Calculated properties

hydroxylated bixbyite In2O3(111), with 3.4 bridging OH per nm², band of the antisymmetric Si-C stretch of CH3 bonded to Si (mixed with the rock of CH3 bonded to Si; one mode per cell) at the reacting site after the step O-H* + SiMe3(NMe2) → O-SiMe3* + HNMe2, 1.8 nm² cell
functional: GGA-PBEsol
remark: the product may have lower forms
average length of the bonds undergoing the stretching vibration: 1.875 angstrom

amorphous InGaZnO4 surface carrying 6.9 × 10¹⁴ OH/cm², band of the In-O stretch of OH bonded to Ga and In (mixed with the Ga-O stretch of OH bonded to Ga and In; one mode per cell) at the reacting site after the step O-H* + AlMe3 → O-AlMe2* + CH4, 1.2 nm² cell
functional: r2SCAN+rVV10
remark: one small patch, and a learned potential made the glass; the product may have lower forms
average length of the bonds undergoing the stretching vibration: 2.101 angstrom
bond-projected interatomic force constant in Cartesian coordinates: 9.3 eV/Å²

α-cristobalite SiO2(101) slab bearing 4.9 single silanols (≡Si-OH) per square nanometer of surface, band of the C-C stretch of CH bonded to two C and Ru (mixed with the bend of CH bonded to two C and Ru; the higher in wavenumber of 2 such; 2 modes per cell) at the reacting site before the step O-Ru(C5H5)* + H2O + H2O → O-Ru(OH)* + CpH + H2O (earlier: RuCp2 binds at O-H and loses Cp as CpH), 1.6 nm² cell
functional: r2SCAN+rVV10
average length of the bonds undergoing the stretching vibration: 1.436 angstrom
bond-projected interatomic force constant in Cartesian coordinates: 27.5 eV/Å²
relative weight of the specified vibration in the band: 80 %

bare Ag(111) surface, band of the antisymmetric N-C stretch of CH3 bonded to N (mixed with the rock of CH3 bonded to N; one mode per cell) at the reacting site after the step SiMe3(NMe2) → SiMe3* + NMe2*, 1.2 nm² cell
functional: rev-vdW-DF2
remark: the product may have lower forms
average length of the bonds undergoing the stretching vibration: 1.461 angstrom

β-Si3N4(0001) with 6.0 NH2/nm² and 6.0 NH/nm², band of the symmetric Si-N stretch of NH bonded to two Si (mixed with the motion of the slab's own bonds; one mode per cell) at the reacting site after the step N-H* + SiCl4 → N-SiCl3* + HCl, 1.5 nm² cell
functional: rev-vdW-DF2
remark: the product may have lower forms
average length of the bonds undergoing the stretching vibration: 1.737 angstrom

bare Ru(0001) surface, band of the symmetric N-C stretch of CH3 bonded to N (one mode per cell) at the reacting site before the step NMe2* → MeN=CH2* + H* (earlier: NMe2 is adsorbed alone), 1.0 nm² cell
functional: r2SCAN+rVV10
average length of the bonds undergoing the stretching vibration: 1.464 angstrom
bond-projected interatomic force constant in Cartesian coordinates: 18.3 eV/Å²

HfO2(-111) (monoclinic, hydroxylated, terminal OH 2.3/nm², bridging OH 2.3/nm²), band of the antisymmetric Ga-C stretch of CH2 bonded to C and Ga (one mode per cell) at the reacting site after the step O-H* + GaEt3 → O-GaEt2* + C2H6, 1.3 nm² cell
functional: r2SCAN+rVV10
remark: the product may have lower forms
average length of the bonds undergoing the stretching vibration: 1.976 angstrom
bond-projected interatomic force constant in Cartesian coordinates: 11.2 eV/Å²

bare Ir(111), band of the symmetric C-H stretch of CH3 bonded to C (the lower in wavenumber of 2 such; one mode per cell) at the reacting site before the step ZnEt* → Zn* + Et* (earlier: ZnEt2 dissociates at its bond to Et), 1.0 nm² cell
functional: GGA-PBEsol
average length of the bonds undergoing the stretching vibration: 1.111 angstrom

clean p(2×2)-reconstructed Si(100) surface with asymmetric dimers, band of the C-H stretch of CH3 bonded to N (the lower in wavenumber of 2 such; one mode per cell) at the reacting site after the step HfCp(NMe2)3 → Hf(C5H5)(NMe2)2* + NMe2*, 1.2 nm² cell
functional: r2SCAN+rVV10
remark: the product may have lower forms
average length of the bonds undergoing the stretching vibration: 1.104 angstrom
bond-projected interatomic force constant in Cartesian coordinates: 26.6 eV/Å²

fluorinated α-Al2O3(0001), with 15.3 bridging F per nm², band of the Al-F stretch of F bonded to two Al (mixed with the symmetric Al-F stretch of F bonded to two Al; motion of the slab's own bonds; 20 modes per cell), 1.4 nm² cell
functional: rev-vdW-DF2
average length of the bonds undergoing the stretching vibration: 1.771 angstrom

AlN(10-10) passivated with one OH group on every outermost Al and one H atom on every outermost N, band of the symmetric N-C stretch of CH3 bonded to N (mixed with the rock of CH3 bonded to N; 3 modes per cell) at the reacting site after the step O-H* + Hf(NMe2)4 → O-Hf(NMe2)3* + HNMe2, 0.9 nm² cell
functional: rev-vdW-DF2
remark: the product may have lower forms
average length of the bonds undergoing the stretching vibration: 1.452 angstrom

bare TiO2(101) (anatase), band of the Mo-O stretch of O bonded to Mo and Ti (one mode per cell) at the reacting site after the step MoO2Cl2 → MoO2Cl* + Cl*, 1.2 nm² cell
functional: rev-vdW-DF2
remark: the product may have lower forms
average length of the bonds undergoing the stretching vibration: 1.758 angstrom